DFT results

r2SCAN meta-GGA gives FeRhCu (P4/nmm) a real dielectric function ε_1(633 nm) of -9.6 and an imaginary part of the dielectric function at 633 nm of 29. r2SCAN meta-GGA predicts that Cu6Zn (R-3, No. 148) has a Cu 3d projected DOS at the Fermi level (states/eV per Cu atom) of 0.10 and a Zn 3d projected DOS at the Fermi level (states/eV per Zn atom) of 0.008.